DFT results

At the r2SCAN level, Hf4ZrC4 [#87] shows a reflectance at 450 nm of 41 %, a reflectance at 550 nm of 47 %, a reflectance at 633 nm of 49 % and a reflectance at 650 nm of 49 %.

According to r2SCAN, Sc4RhAg2In [R-3m] has a reflectance at 450 nm of 41 %, a reflectance at 550 nm of 42 %, a reflectance at 633 nm of 46 % and a reflectance at 650 nm of 46 %.